DFT results

Within r²SCAN+rVV10, a short-circuited Ir(111)/Hf₀.₅Zr₀.₅O₂(111)/Ir(111) capacitor with the film in the ferroelectric Pca2_1 phase (6 cation planes thick, ordered alloy, fcc Ir strained to fit the film, abrupt single-domain model, polarization counted from cubic fluorite, with 1/2 O removed for each outermost cation at its top interface, polarized away from the top interface, at the interface that the polarization points toward) (remark: not checked against measurements) is found to have an areal density of contacts from the film's Hf to the electrode's Ir of 13.3 per nm², a shortest length of contacts from the film's Hf to the electrode's Ir of 2.93 Å and a mean length of contacts from the film's Hf to the electrode's Ir of 3.26 Å.